Calculated properties

Formula	Space group	System	Theory	Remark	Result
bare α-Al2O3(0001)	-	surface O atom (bonded to H and 3 Al; donating an H bond to O; 0.1 Å below the adsorbate-free surface's top heavy atom) beside reacted acetic acid (split into C2H3O2 (on Al) and H (on O)), coverage 0.73 per nm²	r2SCAN on r2SCAN+rVV10 geometries	other products may be lower	Bader atomic charge q(O) in the electronic ground state -1.60 e; q_Bader(O) with the core hole (hole charge included) -0.94 e
phosphosilicate glass (P/Si molar ratio 0.125, simulated as Si32P4O74)	-	reaction P-O + NH3 → P-NH2 + H-O of one molecule with one P-O bond, at one 1.58 Å bond picked for a low product, with the attacked P bonded to 4 O, and the leaving O to 1 P and 1 Si at an angle of 147° to the bond, with the molecule beside it, before it reacts	r2SCAN+rVV10	the glass is a bond-switching model; other bonds change too	d(P–O) between the attacked and leaving atoms 1.58 Å; distance between the attacked P and the N of the molecule 3.76 Å; distance between the N of the molecule and the transferred H 1.02 Å; distance between the leaving-group oxygen and the transferring hydrogen 4.21 Å
4H-silicon carbide	-	Zr substituting for C, 4H structure, zirconium relaxes away from the quasi-cubic carbon site, net charge +1, 1 electron unpaired	r2SCAN	-	d(Zr–Si) for the 4th closest Si atom among the neighbours of Zr and of its initial site 2.66 Å; longitudinal spring constant between zirconium and its 4th nearest silicon atom among the neighbors of its relaxed and initial positions 6.4 eV/Å²
monoclinic hafnia	-	Co interstitial defect, charge state 0, total spin 1/2, approximate point group C1	HSE06	-	integrated spin density summed over all Co sites 1.44 electrons; integrated spin density summed over all Hf sites -0.33 electrons; integrated spin density summed over all O sites -0.11 electrons
BH3(a) → BH2(a) + H(a) on the Mo(110) surface with a preadsorbed oxygen density of 8.0 atoms/nm²	-	lateral cell area: 1.12 nm²	harmonic transition-state theory on r2SCAN+rVV10//rev-vdW-DF2	the same calculation in rev-vdW-DF2 missed its lab check on clean surfaces' barriers	lg(k_rev/s⁻¹) at 300 °C, site-normalised, unit coverages 8.6
β-Si3N4(0001) without adsorbates	-	reaction Hf(NEtMe)4 → Hf(NEtMe)3* + NEtMe* (dissociative adsorption), lateral cell area of 1.50 nm²	HSE06-D3(BJ)//r2SCAN+rVV10	r2SCAN+rVV10 missed its lab check on barriers	barrier height referenced to the adsorbed state 1.09 eV; ETS − E(separated reactants) -5.43 eV
non-crystalline In-Ga oxide of metal composition In:Ga = 1:1	-	Ga atom (neighbours O at 1.86, 1.89 and 1.91 Å; nearest metal Ga at 3.13 Å; 1.99 Å from the defect) with the most spin in its sphere at an O vacancy (charge +1; the missing O was bonded to 3 Ga; nearest metals Ga at 2.0 Å, Ga at 2.0 Å, Ga at 2.4 Å, In at 3.4 Å and Ga at 3.7 Å)	HSE06 on r2SCAN geometries	a learned potential made the glass; it may ionize in a larger cell; this form is never the stable one in HSE06	site-projected s spin magnetisation (PAW sphere) 0.186 electrons; atomic p spin population (PAW sphere) 0.120 electrons; nd↑ − nd↓ in the atom's PAW sphere 0.003 electrons
gas-phase silylation reaction InCl3 + SiHCl3 → In(SiCl3)Cl2 + HCl	-	-	PW6B95-D3(BJ)//ωB97X-D3(BJ)	not checked against measurements	enthalpy barrier at 298 K with respect to the free reactants on the singlet potential energy surface 142.5 kJ/mol
elementary step cyclo[CH2CH2CH2CHCHCH]* → 1,3-CHD* + H* over Cu(111)	-	chd: 1,3-cyclohexadiene	optB88-vdW//rev-vdW-DF2	the same calculation in rev-vdW-DF2 missed its lab check	Ea from the adsorbed reactant 0.92 eV
MoCl(OH)⁺ → MoCl⁺ + OH (gas phase)	-	-	ωB97M-V//ωB97X-D3(BJ)	not checked against measurements	0 K dissociation energy 4.13 eV
the reaction Al(CH3CH(CH2)CH3)2(acac)* → Al(CH3CH(CH2)CH3)(acac)* + CH3CH(CH2)CH3* on Al/Co-terminated CoAl(110)	-	acac: acetylacetonate	r2SCAN+rVV10//rev-vdW-DF2	this method puts whole depositions too far uphill; the program warned about an electronic state; the slab's lower magnetic state isn't used	energy of reaction with all species adsorbed separately -0.84 eV
gas-phase reaction Cu(hfac)(vtms) → Cu(hfac) + vtms	-	hfac: hexafluoroacetylacetonate, vtms: vinyltrimethylsilane, SiC5H12	ωB97M-V//PBE0-D3(BJ)	not checked against measurements	enthalpy of reaction at 298 K 167.4 kJ/mol
zinc-blende aluminum antimonide	-	Zn substituting for Al, defects of charge -1, ignoring scattering from mobile carriers	HSE06 (partly with r2SCAN force constants) + T-matrix and Boltzmann transport	the same calculation in r2SCAN missed its lab check on dopants that give free carriers; the defect's scattering is probably a little low	phonon thermal conductivity at 300 K and a defect density of 1 × 10¹⁷ cm⁻³ 68.5 W/(m K); lattice component of the thermal conductivity at 300 K with 1 × 10¹⁸ defects per cm³ 67.9 W/(m K); phonon thermal conductivity at 300 K and a defect density of 1 × 10¹⁹ cm⁻³ 62.7 W/(m K); 300 K lattice thermal conductivity at a defect density of 1E20 cm-3 41.7 W/(m K); lattice thermal conductivity (LTC) with 1 × 10^21 defects/cm^3 at T = 300 K 18.4 W/(m K)
Si dangling bond backed by two C and one N near the nitrided SiO2/4H-SiC(11-20) interface	-	0.6 Å into the 4H-SiC from interface 1, total charge 0, reaction: Si• + H2O → Si-OH + H	r2SCAN + transition-state theory with a kT/h prefactor	one path at one site in one model; an end point may not be fully relaxed; more than one step, with one saddle converged; not checked against measurements	base-10 logarithm of the zero-point-corrected forward rate in s⁻¹ at 125 °C 4.6; base-10 logarithm of the zero-point-corrected forward rate in s⁻¹ at 400 °C 8.2
monoclinic rhodium silicide	P2_1/c	crystal structure from r²SCAN, cell edges a, b, c in order of increasing length	r2SCAN + SOC	-	ρλ product (constant mean free path, from the direction-averaged conductivity) 98.5 ×10⁻¹⁶ Ω m²
anatase TiO2 with 1 Al for Ti and 1 interstitial H in 16 formula units	-	lowest arrangement found, stress-free, space group P1, the ideal anatase cell's axes a ≤ b, single domain at 0 K and fixed strain	LDA	the same calculation in r2SCAN+rVV10 missed its lab check	ΔD/(ε0 ΔE) along b between E = ±1 MV/cm 47.2; b-axis polarization induced by an electric field of 1 MV/cm 4.09 μC/cm²; stored energy density ∫E dP from 0 to 1 MV/cm along b 2.03 J/cm³